Task: estimate the r2SCAN+rVV10 result for the (110) surface of Al3AgNi2 [P4/mmm] (6.1 Å thick).
Answer: density of electronic states g(E) within roughly 0.2 eV on either side of the Fermi level 0.345 states/eV per atom

Task: estimate the r2SCAN result for a neutral Ti vacancy (next to 12 Co, 3 Nb and 1 Ti) in Co8NbTi3 [Cm] (36-atom simulation cell).
Answer: max. displacement of host atoms 0.332 Å

Task: estimate the rev-vdW-DF2 result for Te substituting for Se (site 4 of 4) in Mo3TaSe8 [P-6m2] (on 1 of 24 sublattice sites).
Answer: density of electronic states g(E) within roughly 0.4 eV on either side of the Fermi level 0.236 states/eV per atom

Task: estimate the SCAN+rVV10 result for Ba2Pd4InSn3 [P-4m2].
Answer: density of electronic states g(E) within roughly 0.4 eV on either side of the Fermi level 0.562 states/eV per atom

Q: What does LDA give for NiSrS3 [P63/mmc]?
A: The calculated band gap Eg is 0.0 eV.

In the lab, NiSO4 (Cmcm) shows an ordered moment of 2.1 μB (orthorhombic, for Ni, 4.2 K).
Task: estimate the N12 result for NiSO4 [Cmcm] (remark: not the ground state).
Answer: maximum site-projected spin moment 1.594 μB

Q: What does r2SCAN give for the (100) surface of Sn2CdTe3 [I4/mmm] (4.4 Å thick)?
A: The calculated band gap Eg is 1.1 eV.

Task: estimate the r2SCAN result for Ni8YCa3 [Cm].
Answer: lattice parameter a 8.721 Å, b-axis lattice constant 5.035 Å and unit-cell parameter c 8.709 Å

Q: What does PET-OMat-S (machine-learned potential) give for Bi substituting for Sn (site 4 of 6) in Sn3InCuAu [P3m1] (on 1 of 18 sublattice sites)?
A: The ΔE_sub is 0.3 eV.

Q: What does PBEsol give for a (100) film of In2Te (approximately 9 Å thick, with Au on the outermost In sites)?
A: The E_vac − EF is 4.9 eV.

Task: estimate the MS-B86bl result for the (11-20) surface of Sc2AsTe [R-3m] (13.8 Å thick) (remark: doubtful: it includes the strain energy of another functional's geometry).
Answer: surface energy per unit area 1.0 J m⁻²

Q: What does HSE06 give for the (110) surface of RhZnSb [F-43m] (8.6 Å film) (remark: doubtful: it includes the strain energy of another functional's geometry)?
A: The surface energy per unit area is 1.0 J m⁻².

Task: estimate the LDA result for AlAuClBr3 [P1] (remark: doubtful: it includes the strain energy of another functional's geometry).
Answer: formation energy from the elements -1.0 eV atom⁻¹

Q: What does HSE06 give for Ca5Ba4Se3Te6 [C2]?
A: The reciprocal of the direction-averaged inverse hole effective mass is 0.409 m0 and the Ca3SeTe2–Ba3SeTe2 mixing energy (P-3m1 endmembers as reference) is 48.89 meV atom⁻¹.

Q: What does r2SCAN give for Si substituting for As (next to 1 Ga and 3 In) in In2Ga2BAs5 [R3m] (5% Si)?
A: The density of electronic states g(E) within roughly 0.4 eV on either side of the Fermi level is 0.096 states/eV per atom.

Task: estimate the HSE06 result for Ru2EuAs2 [I4/mmm] (remark: doubtful: it includes the strain energy of another functional's geometry).
Answer: formation energy from the elements -0.8 eV atom⁻¹

Task: estimate the PBEsol result for Pd6Pt2Zn3Cd [I4mm].
Answer: elastic-constant Debye temperature TD 307.4 K

Task: estimate the N12 result for the (0001) surface of Ga8ZnNi6 [R-3] (9.7 Å thick).
Answer: density of electronic states g(E) within roughly 0.2 eV on either side of the Fermi level 0.359 states/eV per atom

Q: What does r2SCAN+D3(BJ)-ATM give for Ti substituting for Ru in BiRuF6 [R-3] (1 in 4) (remark: doubtful: the moment doesn't fit the electron count, so bands are partly filled on this k-mesh)?
A: The net magnetic moment of the simulation cell (spin only) is 2.918 μB and the maximum site-projected spin moment is 0.602 μB.

Q: What does HLE16 give for Ti substituting for In in chalcopyrite copper indium ditelluride (on 1 of 10 sublattice sites)?
A: The net magnetic moment of the simulation cell (spin only) is 0.999 μB and the maximum site-projected spin moment is 1.497 μB.

Q: What does PBEsol give for La substituting for Pr in Ni2PrGe2 [I4/mmm] (on 1 of 5 sublattice sites)?
A: The lattice parameter a is 4.110 Å, the unit-cell parameter c is 9.651 Å, the average of the 18 shortest interatomic distances from the doping site is 3.223 Å and the ΔV_atom/V_atom is 0.921 %.

Task: estimate the PBEsol result for Os4Mo4V3Ta5 [P-43m].
Answer: average volume per atom 15 Å3/atom

Task: estimate the r2SCAN result for Cr substituting for Cu in CuRaB2O5 [C2] (on 1 of 6 sublattice sites).
Answer: lattice parameter a 6.568 Å, b-axis lattice constant 9.250 Å, unit-cell parameter c 4.162 Å, average of the 4 shortest interatomic distances from the doping site 1.986 Å and ΔV_atom/V_atom 0.366 %

Q: What does BLYP give for MnIn2AlZn2S8 [C2/m]?
A: The density of electronic states g(E) within roughly 0.4 eV on either side of the Fermi level is 0.175 states/eV per atom, the spin polarization ratio near the Fermi energy is 56.51 % and the maximum site-projected spin moment is 3.665 μB.

Q: What does HISS give for Al substituting for Fe in a sheet of Ga2Fe2S5 (on 1 of 8 sublattice sites) (remark: not the ground state; doubtful: this k-mesh is coarse for a metal)?
A: The E_vac − EF is 3.2 eV.

Q: What does PET-OMAD-S (machine-learned potential) give for a neutral As vacancy (site 1 of 3) in InAl5N3As3 [Cm] (36-atom cell, from the pure elements)?
A: The defect formation energy is 1.2 eV.

Q: What does PBEsol give for neutral Ca on the Sc site (site 1 of 2) in MoSc2CaO6 [R3] (40-atom simulation cell)?
A: The calculated maximum gap around the Fermi energy is 2.655 eV and the calculated energy separation between the highest filled and lowest empty states is 0.000 eV.

Task: estimate the HSE06 result for the (100) surface of CuAg [P4/nmm] (8.5 Å thick).
Answer: density of electronic states g(E) within roughly 0.2 eV on either side of the Fermi level 0.242 states/eV per atom

Q: What does HSE06 give for the (11-20) surface of ZnHg2STe2 [P3m1] (6.5 Å thick)?
A: The conduction band minimum below the vacuum level is 4.0 eV.

Task: estimate the LDA result for the (100) surface of CaTiIr2Ge [I-4m2] (4.0 Å film).
Answer: density of electronic states g(E) within roughly 0.2 eV on either side of the Fermi level 0.941 states/eV per atom

Q: What does r2SCAN give for AgFeRh4Al2 [P4/mmm]?
A: The density of electronic states g(E) within roughly 0.4 eV on either side of the Fermi level is 0.443 states/eV per atom, the spin polarization ratio near the Fermi energy is -18.02 % and the maximum site-projected spin moment is 3.388 μB.

Task: estimate the HSE06 result for the (100) surface of Fe4ScAs2 [P42/mnm] (3.5 Å thick).
Answer: net magnetic moment μ 1.6 Bohr magnetons per atom